RbNaMgCl4 in Pnma by DD-r²SCANH with spin-orbit coupling -> excess of the least direct gap over the band gap by DD-r2SCANH 0.02 eV
Li2Pd2Be7B in R3m, spin-orbit: if heavy by r²SCAN -> phonon-limited resistivity at 300 K along the best direction in r2SCAN, with any correction for spin-orbit coupling 13.95 μΩ cm, ratio of the highest to the lowest resistivity by direction in r2SCAN, with any correction for spin-orbit coupling 1.25, phonon-limited resistivity at 77 K by Ziman's formula in r2SCAN, with any correction for spin-orbit coupling 0.93 μΩ cm, rise of the phonon-limited resistivity with temperature at 300 K 0.507 % per K, Drude lifetime of the electrons at 300 K in r2SCAN, with any correction for spin-orbit coupling 21.5 fs, plasma energy in r2SCAN, with any correction for spin-orbit coupling 3.77 eV
MgBeC in P4/nmm by r²SCAN+rVV10 -> shear modulus 121 GPa, Young's modulus 284 GPa
HfSn2S4 in Pnma by HSE06 -> least vertical distance from the electrons' band to the next, near its edge, in HSE06, up to 5 eV 0.00 eV, limited density-of-states mass of the electrons in HSE06 0.93 mₑ
Au2In3Sn in P-4m2 by r²SCAN -> volume 24 Å³/atom
Hf2Nb9Tc in P4/mmm, (1 1 0) face by r²SCAN -> work function 4.5 eV
Ca2SnTeO7 in Imma by G0W0 with spin-orbit coupling -> calculated band gap 4.8 eV
Sc2TcRu in Fm-3m by r²SCAN -> logarithmic mean energy of the phonons that couple in r2SCAN 13.6 meV, London penetration depth without defects in r2SCAN 35 nm, coherence length without defects 62 nm, spread of the superconducting gap over the Fermi surface in r2SCAN 34 %, product of λ and the phonons' mean square energy in r2SCAN 214 meV²
YMnCo4 in P-6m2 by PBEsol -> phonon-limited resistivity at 300 K along the best direction 35.51 μΩ cm, mean spin polarisation of a current that phonons alone scatter 75 %, size of the mean spin polarisation of a current that phonons alone scatter 75 %, largest spin polarisation along any direction of a current that phonons alone scatter 78 %
rock salt gallium(III) nitride in Fm-3m by HSE06 -> calculated band gap 1.9 eV; vs experimental value: GaN (wurtzite, P63mc): band gap = 3.42 eV (300 K)
VRe4N3 in P63/mmc by r²SCAN -> calculated band gap 0.0 eV
ZrTaSiBO8 in I-4m2, temperature: 300 by Boltzmann equation in PET-MAD, on a structure that the potential relaxed and DFT didn't -> share of the lattice thermal conductivity that is tunnelling between modes at 300 K by the Boltzmann equation in a learned potential 2.00 %, share of the heat-carrying phonons' scattering that is by four-phonon collisions at 300 K by the Boltzmann equation in a learned potential 4.0 %, free path beyond which half of the heat is carried at 300 K by the Boltzmann equation in a learned potential 68.5 nm, lattice thermal conductivity along a at 300 K by the Boltzmann equation in a learned potential 12.85 W/(m K), lattice thermal conductivity along b at 300 K by the Boltzmann equation in a learned potential 12.85 W/(m K), lattice thermal conductivity along c at 300 K by the Boltzmann equation in a learned potential 16.08 W/(m K)
Pa3Rh3Sb4 in I-43d by r²SCAN -> static dielectric constant 54
TiCrSi4 in F222 by r²SCAN -> calculated band gap 0.0 eV
K2ThCl6 in P-62m by HSE06 -> calculated band gap 5.3 eV
BiScTe3 in C2/c, temperature: 600, bands: hse06, carriers: holes, doping: 19 by strained cells' levels (r²SCAN, without spin-orbit coupling) -> holes' deformation potential 1.3 eV
SrPbLuTaO6 in P21 by r²SCAN with the gap of HSE06, with independent particles -> film's extinction coefficient k at 193 nm 1.33, film's refractive index n at 193 nm 2.67
CoAl3 in P63/mmc by r²SCAN -> lowest plasma frequency of any direction 3.51 eV, highest plasma frequency of any direction 3.79 eV, plasma frequency along a 3.79 eV, plasma frequency along b 3.79 eV, plasma frequency along c 3.51 eV, root-mean-square Fermi velocity 6.51 10⁵ m/s
CaThSe2 in R-3m by r²SCAN -> shear modulus 36 GPa, Young's modulus 93 GPa
RbBaTiTaO6 in Cmc21 by r²SCAN -> static dielectric constant 65
SrCuPF in P4/nmm by r²SCAN -> formation energy -2.0 eV/atom
zinc blende aluminum nitride, temperature: 300, grain: 20 by r²SCAN+rVV10 -> lattice thermal conductivity along c at 300 K by the Boltzmann equation in r2SCAN 321.34 W/(m K); vs experimental value: AlN (P63mc): thermal conductivity = 285 W/(m K) (300 K)
OsIrAlSi3 in Aea2 by DD-r²SCANH with spin-orbit coupling -> calculated band gap 1.2 eV
Fe2CoAl in Immm by r²SCAN -> density 6.91 g/cm³, energy above competing phases 51 meV/atom, states at Fermi level 0.57 per eV per atom